Computed values

We ran HSE06 hybrid DFT on ZrOS [P213] (wavelength: 155) and found that its refractive index n at 155 nm from the HSE06 band structure is 1.93 and its birefringence at 155 nm from the HSE06 band structure is 0.000.